4H-silicon carbide, C self-interstitial complexed with a C self-interstitial (C_i–C_i), 4H polytype, charge +1, spin 1/2, about Cs symmetry; PBEsol on HSE06 geometries; net spin on all the C atoms: 0.76 electrons; net spin on all the Si atoms: 0.24 electrons